compound & case & functional & remark & result \\
\hline
bare 4H-SiC(11$\bar{2}$0) & etch step CH2F2(g) → CH2 (on 1 Si) + 2 F (each on 1 Si) (CH2F2 breaking its C-F bond), 1.07 nm² supercell & HSE06-D3(BJ)//r2SCAN+rVV10 & not checked against measurements; a lower path may exist; a spin crossing wasn't calculated; its electronic state is in doubt & reaction barrier with respect to the adsorbed reactant 0.67 eV; E$_{TS}$ relative to the separated reactants 0.10 eV; reverse reaction barrier 3.30 eV; overall barrier (largest rise from any state to a later one) 0.67 eV \\
amorphous CaMgSi2O6 & reaction Si-O + NH3 → Si-NH2 + H-O of one molecule with one Si-O bond, at one 1.6 Å bond picked as typical, with the attacked Si bonded to 4 O, and the leaving O to 1 Si, 1 Mg and 1 Ca at angles of 118° and 144° to the bond & r2SCAN+rVV10 & this method missed its lab check on reaction energies; a learned potential made the glass; other bonds change too; the search is unsure in glasses with a metal & ΔG$_r$ (T = 25 °C, p$_i$ = 1 bar for every gas) 1.46 eV; ΔG$_r$ (T = 400 °C, p$_i$ = 1 bar for every gas) 2.11 eV; ΔG$_r$ (T = 900 °C, p$_i$ = 1 bar for every gas) 2.94 eV \\
Y–O bond cleavage in YCl$_2$(H$_2$O)-OY(OH)$_2$(H$_2$O) (a cluster model of Y$_2$O$_3$) by OH⁻ in aqueous solution & 3 more waters included explicitly, 1 mol dm⁻³ etchant, proceeds by hydrolysis & B3LYP-D4/C-PCM & this method missed its lab check; the metal has fewer neighbors than in many solids, so may react far more easily than its film; the metal may hold too few waters; ωB97M-V's barriers on metals are below measured ones; forms with a further bridge, which can be much lower, were left out & free energy difference at 25 °C between the two points that fix the ωB97M-V barrier (upper minus lower) 51.6 kJ/mol \\
V_O near the Al$_2$O$_3$/Al$_{0.25}$Ga$_{0.75}$N(0001) interface & a-Al$_2$O$_3$/Al$_{0.25}$Ga$_{0.75}$N(0001) Ga-face, interface 1, 3.1 Å into the a-Al$_2$O$_3$, site bonded to 3 Al & HSE & one site in one model & integrated spin density in charge state +2 0.00 μB; shortest Al···Al separation across the vacancy, charge state +2 3.95 Å \\
oxidative addition of SiH$_2$Cl$_2$ to Ru(cod)(CO)$_2$ in the gas phase, giving RuH(SiHCl$_2$)(cod)(CO)$_2$ & cod: 1,5-cyclooctadiene & PBE0-D3(BJ)//ωB97X-D3(BJ) & the same calculation in ωB97M-V missed its lab check on activation energies & H(TS) − H(separated reactants) at 298 K on the singlet (S = 0) surface -15.5 kJ/mol \\
trifluoroacetylacetone (enol) adsorbed on bare C54-TiSi2(001) & molecularly adsorbed at 0.64 per nm² & rev-vdW-DF2 & not checked against measurements; the thin slab distorts; the surface is metastable, as it has a lower form & electronic adsorption energy ΔE$_{ads}$, exothermic negative -2.79 eV \\
Si3Ge (P-4m2) with B on 1.04% of the Si sites (3.8×10²⁰ cm⁻³) & ordered alloy, periodic array of neutral dopants, site beside 4 Si, at the undoped r2SCAN lattice, site symmetry -42m, no spin-orbit coupling & r²SCAN & not checked against measurements; another form is close in energy, and other methods may prefer it & VBM energy of the doped crystal relative to the pristine VBM, after alignment at the host cores 0.043 eV; fraction of spectral weight preserved at the valence band edge 99 %; B character at the top of the valence band 1.1 %; energy shift of the bottom of the conduction band on doping, with the cores of the host atoms lined up 0.015 eV; Bloch spectral weight of the CB edge 100 %; B character at the bottom of the conduction band 0.0 % \\
gaseous Cr(CO)4(N2) & name: tetracarbonyl(dinitrogen)chromium & G0W0@ωB97X-D3(BJ)//ωB97X-D3(BJ) & not checked against measurements & ionization energy of occupied level 13, counted from the highest, degenerate levels grouped 34.1 eV; ionization energy of occupied level 14, counted from the highest, degenerate levels grouped 34.7 eV; ionization energy of occupied level 15, counted from the highest, degenerate levels grouped 35.2 eV \\
gas-phase ligand-exchange reaction ReCl$_5$ + Zn(C$_2$H$_5$)$_2$ → Re(C$_2$H$_5$)Cl$_4$ + Zn(C$_2$H$_5$)Cl & - & CCSD(T)//ωB97X-D3(BJ) (ωB97X-V for some structures) & not checked against measurements; strong spin-orbit coupling is left out & Δ$_r$H(298 K) -122.0 kJ/mol \\
gas-phase reaction [Sr(OMe)2]2 → 2 Sr(OMe)2 & - & a collision-limit estimate on r2SCAN-D4//PBE0-D3(BJ) & not checked against measurements & upper limit of log10 k∞ (k∞ in s⁻¹) at 300 °C -1.6; upper limit of log10 k∞ (k∞ in s⁻¹) at 400 °C 1.6 \\
monoclinic HfO$_2$ & Al–Al defect pair (Al$_{\mathrm{Hf}}$–Al$_{\mathrm{Hf}}$), total spin moment of 1 μB in the -1 charge state and 0 μB in the -2 charge state, with a metastable structure in the -2 charge state & HISS & one charge is never the lowest (negative U); the host also self-traps holes; such values missed their lab check & E$_{em}$ for hole capture at q = -2 (vertical, if radiative) 0.32 eV; vertical photoionisation energy for hole release from charge state -1 3.96 eV \\
zinc blende Zn0.67Mg0.33O with In on 4.17% of the cation sites and compensating vacancies on 2.08% of the cation sites & stress-free, one quasi-random Zn29Mg16In2O48 cell & r²SCAN & not checked against measurements & energy relative to the wurtzite phase 40.6 meV per formula unit \\
diffusion of the pair of substitutional S and a vacancy on Al sites along the coincidence interface of Al3Sc(111) with N-terminated TiN(111) & surface cell ratio 1:4, misorientation 0°, ε1 = -3.4% and ε2 = -3.4% in TiN & RPBE & the same calculation in r2SCAN missed its lab check; an idealized interface & migration barrier along [10$\bar{1}$] 1.48 eV; migration barrier along [$\bar{1}$2$\bar{1}$] 1.48 eV; minimum migration barrier over directions, relative to the bulk value 0.25 eV; migration barrier in the easiest direction minus the bulk's, plus the segregation energy -0.48 eV \\
the aqueous conversion of [Pb(C2O4)2(H2O)]²⁻ (square pyramidal, singlet, ligand bound by 4 carboxyl O) to [Pb(C2O4)2]²⁻ (seesaw, singlet, ligand bound by 4 carboxyl O) & balanced by liquid water; ligand, in any protonation state: oxalate & ωB97M-V/SMD//B3LYP-D4 with 12 explicit outer waters and a learned potential's vibrations & not checked against measurements; unsure by about 10 kJ/mol & standard Gibbs free energy change at 25 °C 9.0 kJ/mol \\
clean Al(111) & N atom (bonded to 2 H and N) of intact adsorbed N2H4, 0.91 nm⁻² coverage & PBEsol ΔSCF on r2SCAN+rVV10 geometries & its lab check passed, but had no case like this & N 1s BE (vs. E$_F$, one-point calibration to experiment) 400.19 eV \\
Ru(0001) covered by a quarter monolayer of hcp-hollow O in a (2×2) structure & band of the rock of CH3 bonded to Al (mixed with the rock of CH3 bonded to Al and Ru; Al-C stretch of CH3 bonded to Al; the higher in wavenumber of 2 such; one mode per cell) at the reacting site after the step AlMe3 → AlMe2* + Me*, 1.0 nm² surface cell & rev-vdW-DF2 & not checked against measurements; the product may have lower forms & surface-normal component of the infrared intensity per cell 42 km/mol \\